Formula	Symmetry	Functional	Result	measured
NaCa3GeSe3	P-42m	r2SCAN meta-GGA	theoretical density 3.62 g/cm³; E_compound − E_competing phases 64 meV atom⁻¹; cohesion energy 4.08 eV per atom	-
Mg3NF3	Pm-3m	r2SCAN+rVV10	theoretical density 3.24 g/cm³; E_compound − E_competing phases -16 meV atom⁻¹; cohesion energy 4.70 eV per atom	density 3.18 g/cm³ (cubic, X-ray density, powder X-ray diffraction)
W-Re compound WRe7	Fm-3m	r2SCAN meta-GGA	theoretical density 20.73 g/cm³; E_compound − E_competing phases 113 meV atom⁻¹; cohesion energy 7.36 eV per atom; DOS(E_F) 0.72 per eV per atom	-
RuO3	P42/m	r2SCAN meta-GGA	theoretical density 3.83 g/cm³; cohesion energy 4.49 eV per atom	-
V-Al compound VAl	P4/mmm	r2SCAN meta-GGA	theoretical density 4.39 g/cm³; E_compound − E_competing phases 8 meV atom⁻¹; cohesion energy 4.43 eV per atom; DOS(E_F) 0.52 per eV per atom	-
barium ruthenium oxide (Ba8Ru7O24)	P3m1	r2SCAN meta-GGA	theoretical density 6.83 g/cm³; E_compound − E_competing phases 2 meV atom⁻¹; cohesion energy 5.36 eV per atom	-
LaCu3	Cmcm	r2SCAN+rVV10	theoretical density 7.93 g/cm³; E_compound − E_competing phases 50 meV atom⁻¹; cohesion energy 4.26 eV per atom; DOS(E_F) 0.69 per eV per atom	-
chromium vanadium rhenium oxide (Cr22VReO72)	Pm	r2SCAN+rVV10	theoretical density 3.19 g/cm³; E_compound − E_competing phases 60 meV atom⁻¹; cohesion energy 4.80 eV per atom	-
TiMoC2	I41/amd	r2SCAN meta-GGA	theoretical density 6.86 g/cm³; E_compound − E_competing phases 125 meV atom⁻¹; cohesion energy 6.89 eV per atom; DOS(E_F) 0.46 per eV per atom	-
Zn2ZrON2	P6_3mc	r2SCAN meta-GGA	theoretical density 5.65 g/cm³; E_compound − E_competing phases 86 meV atom⁻¹; cohesion energy 4.74 eV per atom	-
MgIn2SeS3	C2/m	r2SCAN+rVV10	theoretical density 4.46 g/cm³; E_compound − E_competing phases 15 meV atom⁻¹; cohesion energy 3.73 eV per atom	-
Li2Sr2ScGaN4	P21	r2SCAN meta-GGA	theoretical density 4.30 g/cm³; E_compound − E_competing phases 34 meV atom⁻¹; cohesion energy 4.26 eV per atom	-
lithium bismuth telluride (Li6Bi7Te14)	P-3m1	r2SCAN+rVV10	theoretical density 6.80 g/cm³; E_compound − E_competing phases 22 meV atom⁻¹; cohesion energy 2.86 eV per atom; DOS(E_F) 0.27 per eV per atom	-
wurtzite BP	P63mc	r2SCAN+rVV10	theoretical density 2.98 g/cm³; cohesion energy 5.41 eV per atom	BP (F-43m): density 2.9 g/cm³, cohesive energy 229 kcal/mol (four-coordinate structure)
RhTa2F12·2H2O	P-1	r2SCAN+rVV10	theoretical density 4.75 g/cm³; E_compound − E_competing phases 56 meV atom⁻¹; cohesion energy 4.82 eV per atom	-
sodium tungsten oxide (Na2W2O7)	Cmc2_1	r2SCAN meta-GGA	theoretical density 6.32 g/cm³; E_compound − E_competing phases 9 meV atom⁻¹; cohesion energy 5.78 eV per atom	-
molybdenum nitride (MoN2)	P-6m2	r2SCAN meta-GGA	theoretical density 7.26 g/cm³; E_compound − E_competing phases 41 meV atom⁻¹; cohesion energy 5.47 eV per atom	-
potassium beryllium phosphide (KBe4P3)	R-3m	r2SCAN meta-GGA	theoretical density 2.23 g/cm³; E_compound − E_competing phases 55 meV atom⁻¹; cohesion energy 3.70 eV per atom	-
V2MoO8	Cm	r2SCAN meta-GGA	theoretical density 3.71 g/cm³; E_compound − E_competing phases 18 meV atom⁻¹; cohesion energy 5.71 eV per atom	-
copper hafnium sulfide (CuHf3S6)	P-31m	r2SCAN meta-GGA	theoretical density 6.60 g/cm³; cohesion energy 5.62 eV per atom; DOS(E_F) 0.28 per eV per atom	-
1T-HfS2	-	r2SCAN+rVV10	theoretical density 6.00 g/cm³; cohesion energy 6.09 eV per atom	density 6.03 g/cm³ (hexagonal, theoretical density)
zirconium tungsten boride (Zr7WB16)	P6/mmm	r2SCAN meta-GGA	theoretical density 6.85 g/cm³; E_compound − E_competing phases 40 meV atom⁻¹; cohesion energy 7.06 eV per atom; DOS(E_F) 0.14 per eV per atom	-
MgSc6In7Te14	R-3	r2SCAN+rVV10	theoretical density 5.74 g/cm³; E_compound − E_competing phases 27 meV atom⁻¹; cohesion energy 3.83 eV per atom; DOS(E_F) 0.08 per eV per atom	-
copper niobium oxide (Cu2Nb3O10)	P2_1/c	r2SCAN meta-GGA	theoretical density 5.60 g/cm³; E_compound − E_competing phases 68 meV atom⁻¹; cohesion energy 5.86 eV per atom; DOS(E_F) 0.13 per eV per atom	-
Al2Si2O7	P21/c	r2SCAN meta-GGA	theoretical density 3.58 g/cm³; E_compound − E_competing phases 52 meV atom⁻¹; cohesion energy 6.41 eV per atom	Al2Si2O7 (metakaolinite): density 2.6 g/cm³ (298 K)
strontium niobium oxide (Sr3Nb4O12)	Pnma	r2SCAN meta-GGA	theoretical density 5.38 g/cm³; E_compound − E_competing phases 14 meV atom⁻¹; cohesion energy 6.55 eV per atom; DOS(E_F) 0.21 per eV per atom	-
Ba5SrMg2Si4O16	P2/c	PBE0	theoretical density 5.01 g/cm³	-
silver indium niobium sulfide (Ag4InNbS6)	P3	r2SCAN meta-GGA	theoretical density 5.44 g/cm³; E_compound − E_competing phases 77 meV atom⁻¹; cohesion energy 3.66 eV per atom	-
Cu10Ge3	C2/m	r2SCAN meta-GGA	theoretical density 8.90 g/cm³; E_compound − E_competing phases 27 meV atom⁻¹; cohesion energy 3.86 eV per atom; DOS(E_F) 0.28 per eV per atom	-
thallium thorium oxide (Tl2Th2O5)	C2/m	r2SCAN meta-GGA	theoretical density 8.47 g/cm³; E_compound − E_competing phases 250 meV atom⁻¹; cohesion energy 6.13 eV per atom	-
La-Au compound La2Au	Pnma	r2SCAN meta-GGA	theoretical density 8.56 g/cm³; E_compound − E_competing phases -5 meV atom⁻¹; cohesion energy 4.38 eV per atom; DOS(E_F) 0.90 per eV per atom	-
ZnGa26N27	F-43m	r2SCAN meta-GGA	theoretical density 6.09 g/cm³; E_compound − E_competing phases 31 meV atom⁻¹; cohesion energy 4.39 eV per atom; DOS(E_F) 0.19 per eV per atom	-